crystal; space group; functional; formation enthalpy [eV/atom]; lab value
Ni5Sb2; C2/m; r²SCAN; -0.12; Ni5Sb2 (β'): formation enthalpy -153 kJ/mol, or -0.226 eV/atom
Hf2Ni3CuIn2; P3m1; r²SCAN; -0.36; -
NiCa2SrBa; P4/mmm; r²SCAN; 0.03; -
Nb2TaZr; P4/mmm; r²SCAN; 0.07; -
Al2Pt8Ta; C2/m; r²SCAN; -0.73; -
Rb2TeI2Br4; I4/m; r2SCAN+rVV10; -1.08; -
MgIn2(BO3)2; P-1; r²SCAN; -2.24; -
MnAgTlBr6; P312; r2SCAN+U+rVV10; -0.73; -